Within BLYP, TiRhCu<sub>2</sub> intermetallic [I4/mmm, #139] (uniaxially strained by +3% along [100]) is found to have a D(E) averaged from about 0.2 eV below to about 0.2 eV above E<sub>F</sub> of 0.499 states/eV per atom, a ⟨v<sub>F</sub>⟩ of 3.406 10⁵ m/s, an energy relative to the unstrained structure of 3.730 meV/atom and a stress along the uniaxial loading direction (positive for tension) of 2.930 GPa.
cobalt nickel sulfide (CoNiS<sub>3</sub>) [R-3, #148] was studied in LAK, where its D(E) averaged from about 0.2 eV below to about 0.2 eV above E<sub>F</sub> equals 0.698 states/eV per atom.
Within HSE06 hybrid DFT, Zr<sub>4</sub>FeIr<sub>3</sub> intermetallic [I4/mmm, #139] is found to have a D(E) averaged from about 0.2 eV below to about 0.2 eV above E<sub>F</sub> of 0.361 states/eV per atom, a spin polarisation of the electronic states near the Fermi level of 5.80 % and a maximum spin magnetic moment on a single atom of 2.609 μB.
Within LDA (VWN), TiMnCo<sub>4</sub> intermetallic [F-43m, #216] is found to have a D(E) averaged from about 0.2 eV below to about 0.2 eV above E<sub>F</sub> of 1.242 states/eV per atom, a spin polarisation of the electronic states near the Fermi level of -34.88 % and a maximum spin magnetic moment on a single atom of 3.249 μB.
Within mBEEF, W<sub>2</sub>SeTe<sub>3</sub> [Pm, #6] (under biaxial strain of +0.75% in the (001) plane) is found to have a D(E) averaged from about 0.2 eV below to about 0.2 eV above E<sub>F</sub> of 0.175 states/eV per atom.
Within TM, calcium silver germanide (CaAg<sub>2</sub>Ge<sub>2</sub>) [I4/mmm, #139] is found to have a D(E) averaged from about 0.2 eV below to about 0.2 eV above E<sub>F</sub> of 0.294 states/eV per atom.
Within GAM, lead zinc mercury telluride (Pb<sub>2</sub>ZnHgTe<sub>4</sub>) [P2/m, #10] (6 GPa) is found to have a D(E) averaged from about 0.2 eV below to about 0.2 eV above E<sub>F</sub> of 0.257 states/eV per atom.
Ta<sub>4</sub>Mo<sub>3</sub> intermetallic [I4/mmm, #139] was studied in revTPSS, where its D(E) averaged from about 0.2 eV below to about 0.2 eV above E<sub>F</sub> equals 0.821 states/eV per atom.
Within DFT-LDA, Cu<sub>2</sub>Ni<sub>3</sub>Sn<sub>2</sub> intermetallic [Cm, #8] ([100]–[010] shear strain: +1.5%) is found to have a D(E) averaged from about 0.2 eV below to about 0.2 eV above E<sub>F</sub> of 0.644 states/eV per atom.
scandium rhodium antimonide (ScRh<sub>5</sub>Sb) [P4/mmm, #123] was studied in DFT (PBEsol), where its D(E) averaged from about 0.2 eV below to about 0.2 eV above E<sub>F</sub> equals 1.098 states/eV per atom.
Within r2SCAN-L, CaAg<sub>2</sub>PbSSe<sub>3</sub> [P1, #1] is found to have a D(E) averaged from about 0.2 eV below to about 0.2 eV above E<sub>F</sub> of 0.485 states/eV per atom.
Within DFT (PBEsol), AuZn5 [Cmmm] is found to have a D(E) averaged from about 0.2 eV below to about 0.2 eV above E<sub>F</sub> of 0.269 states/eV per atom.
Within r2SCAN meta-GGA, Ru3Ni3Ge2Si2 [Cm] is found to have a D(E) averaged from about 0.2 eV below to about 0.2 eV above E<sub>F</sub> of 0.659 states/eV per atom.
Cu<sub>2</sub>CdSnSeTe<sub>3</sub> [Cm, #8] (uniaxially strained by -3% along [100]) was studied in DFT (PBEsol), where its D(E) averaged from about 0.2 eV below to about 0.2 eV above E<sub>F</sub> equals 0.060 states/eV per atom, its energy relative to the unstrained structure equals 4.472 meV/atom and its stress along the uniaxial loading direction (positive for tension) equals -1.678 GPa.
Within BLYP, TiTaPt2AlCu3 [Pmm2] (-3% biaxial strain in the (001) plane, other dimensions held) is found to have a D(E) averaged from about 0.2 eV below to about 0.2 eV above E<sub>F</sub> of 0.622 states/eV per atom.
VCo intermetallic [Pm-3m, #221] (uniaxially strained by +1.5% along [111]) was studied in WC, where its D(E) averaged from about 0.2 eV below to about 0.2 eV above E<sub>F</sub> equals 1.059 states/eV per atom, its ⟨v<sub>F</sub>⟩ equals 2.621 10⁵ m/s, its spin polarisation of the electronic states near the Fermi level equals 69.37 % and its maximum spin magnetic moment on a single atom equals 1.189 μB.